H2CuSeO5 in P-1, S incorporated on the O sublattice (S_O) (site 5 of 5), 1 of 20 replaced by SCAN+rVV10 → net spin moment of the cell 4 μB, largest spin moment on one atom 0.737 μB
ilmenite cadmium metastannate in R-3, Cu incorporated on the Sn sublattice (Cu_Sn), 1 of 8 replaced by LDA+U → net spin moment of the cell 1 μB, largest spin moment on one atom 0.591 μB
M-type lutetium tantalate, Re incorporated on the Lu sublattice (Re_Lu), dopant: Re, 25% by PBEsol → net spin moment of the cell 2 μB
chalcopyrite silver aluminum telluride, Ti incorporated on the Ag sublattice (Ti_Ag), 1 of 8 replaced by r2SCAN (remark: doubtful: the run may have ended in a false, metastable or unconverged electronic or spin state) → net spin moment of the cell 2.926 μB
Ca2TeCl2 in P-3m1, Br incorporated on the Te sublattice (Br_Te), 1 of 6 replaced by PBEsol (remark: doubtful) → net spin moment of the cell 1 μB
ZnWO4 in P2/c, Lu substituting for W, 1 in 4 by PBEsol → net spin moment of the cell 2.994 μB, largest spin moment on one atom 0.502 μB
zinc silicate-II, Na incorporated on the Si sublattice (Na_Si), 1 of 6 replaced by r2SCAN-L → net spin moment of the cell 3 μB, largest spin moment on one atom 0.502 μB
RbAg2FeV2O8 in P-3, neutral native Fe interstitial (Fe_i), 42-atom supercell by r2SCAN+rVV10 (remark: not the ground state) → net spin moment of the cell 17 μB, largest spin moment on one atom 3.836 μB
ScOF (scandium oxyfluoride) in Fddd, neutral vacancy on the F sublattice (V_F), 48-atom supercell by r2SCAN+D3(BJ)-ATM → net spin moment of the cell 1 μB, largest spin moment on one atom 0.120 μB
RbAuCl4 (rubidium tetrachloroaurate) in C2/c, S incorporated on the Cl sublattice (S_Cl) (4-fold site), 1 of 24 replaced by TM → net spin moment of the cell 1 μB, largest spin moment on one atom 0.515 μB
Al2TeSe in P3m1, Ge incorporated on the Al sublattice (Ge_Al) (site 2 of 4), 1 of 16 replaced by LDA (remark: doubtful: the moment doesn't fit the electron count, so bands are partly filled on this k-mesh) → net spin moment of the cell 0.556 μB, largest spin moment on one atom 0.143 μB
In2CrAlO6 in R3, Si incorporated on the Al sublattice (Si_Al), 1 of 4 replaced by PBEsol (remark: doubtful: the moment doesn't fit the electron count, so bands are partly filled on this k-mesh) → net spin moment of the cell 12.48 μB, largest spin moment on one atom 2.588 μB
FrPbF3 in R3c, Ga substituting for Pb, 1 in 6 by PBEsol (remark: doubtful: the moment doesn't fit the electron count, so bands are partly filled on this k-mesh) → net spin moment of the cell 0.778 μB, largest spin moment on one atom 0.277 μB
HfSnPtSe6, Sb incorporated on the Sn sublattice (Sb_Sn) in a sheet, 1 of 4 replaced by PBEsol (remark: doubtful) → net spin moment of the cell 0.499 μB, largest spin moment on one atom 0.050 μB
InGa2N2As in P3m1, neutral Ga vacancy (next to 4 N), 48-atom cell by HSE06 (remark: doubtful) → net spin moment of the cell 0.500 μB, largest spin moment on one atom 0.135 μB
Sr3Al2P4 in C2/c, Ti incorporated on the Al sublattice (Ti_Al), dopant: Ti, 12.5% by BLYP → net spin moment of the cell 1 μB, largest spin moment on one atom 0.577 μB
NiZrF6 in R-3, neutral vacancy on the Zr sublattice (V_Zr), 32-atom supercell by HLE16 (remark: doubtful) → net spin moment of the cell 12 μB, largest spin moment on one atom 1.898 μB
wolframite-type ScTaO4 in P2/c, Nb substituting for Sc, 1 in 4 by vdW-DF-C09 → net spin moment of the cell 2 μB, largest spin moment on one atom 1.268 μB
Ca5Ga2N4 in P21/c, Sc substituting for Ca (site 3 of 3), 1 in 20 by HSE06 (remark: doubtful: the run may have ended in a false, metastable or unconverged electronic or spin state) → net spin moment of the cell 1 μB
NbAu2 in P6/mmm, Mn incorporated on the Nb sublattice (Mn_Nb), 1 of 9 replaced by r2SCAN+rVV10 (remark: doubtful) → net spin moment of the cell 4.372 μB
CuAlSe2 (copper aluminum diselenide) in P4_2/m, Zn incorporated on the Cu sublattice (Zn_Cu), 1 of 8 replaced by r2SCAN → net spin moment of the cell 1 μB, largest spin moment on one atom 0.274 μB
Na3LiI4 in Cmmm, Zn incorporated on the Na sublattice (Zn_Na) (site 2 of 2), 1 of 12 replaced by r2SCAN+rVV10 → net spin moment of the cell 1 μB, largest spin moment on one atom 0.524 μB
NaLi2Sb in Fm-3m, neutral vacancy on the Sb sublattice (V_Sb), 32-atom supercell by PBEsol+D3(BJ) (remark: doubtful: the moment doesn't fit the electron count, so bands are partly filled on this k-mesh) → net spin moment of the cell 0.556 μB, largest spin moment on one atom 0.042 μB
Fr4TlF5 in I4, neutral vacancy on the F sublattice (V_F) (5-fold site), 40-atom supercell by PBEsol → net spin moment of the cell 1 μB, largest spin moment on one atom 0.175 μB
MgGaAlO4 in C2/m, Sn incorporated on the Ga sublattice (Sn_Ga), 1 of 6 replaced by EV93 (remark: doubtful: the moment doesn't fit the electron count, so bands are partly filled on this k-mesh) → net spin moment of the cell 0.775 μB, largest spin moment on one atom 0.287 μB
Ruddlesden–Popper Ba3Sn2O7, Nb incorporated on the Sn sublattice (Nb_Sn), 1 of 4 replaced by r2SCAN+rVV10 (remark: doubtful: the moment doesn't fit the electron count, so bands are partly filled on this k-mesh) → net spin moment of the cell 0.875 μB, largest spin moment on one atom 0.461 μB
RbH4VO2F4 in C2/c, neutral native H interstitial (H_i), 24-atom supercell by r2SCAN+D3(BJ) → net spin moment of the cell 5 μB, largest spin moment on one atom 2.153 μB
Ca2LaFeO6 in R-3, Mn incorporated on the Fe sublattice (Mn_Fe), 1 of 4 replaced by PBEsol (remark: not the ground state) → net spin moment of the cell 11 μB, largest spin moment on one atom 2.309 μB
RbKZnGe in Amm2, neutral Zn vacancy, 32-atom cell by HSE06 (remark: doubtful) → net spin moment of the cell 0.000 μB
Fe13Ge3 in Pm-3m, Be incorporated on the Fe sublattice (Be_Fe) (site 1 of 4), 1 of 26 replaced by PBEsol (remark: doubtful: two programs disagree under PBEsol) → net spin moment of the cell 47.52 μB
Hf2Zr2S7Se in P3m1, neutral vacancy on the S sublattice (V_S) (site 6 of 7), 48-atom supercell by r2SCAN+rVV10 (remark: doubtful: the moment doesn't fit the electron count, so bands are partly filled on this k-mesh) → net spin moment of the cell 1.778 μB, largest spin moment on one atom 0.221 μB
InGa3TeSe3 in P3m1, neutral In on the Te site (In_Te), 32-atom supercell by rVV10 (remark: doubtful: the moment doesn't fit the electron count, so bands are partly filled on this k-mesh) → net spin moment of the cell 0.556 μB, largest spin moment on one atom 0.062 μB